{"formula": "Ni-for-Ir substitution at the Σ5 (310)[001] symmetric tilt grain boundary in IrAl of CsCl type", "case": "substituting on the most compressed Ir site, one solute atom per 0.85 nm²", "xc": "r²SCAN", "remark": "not checked against measurements", "energy change on moving the solute from a substitutional site in bulk IrAl to the segregation site [eV]": 0.05}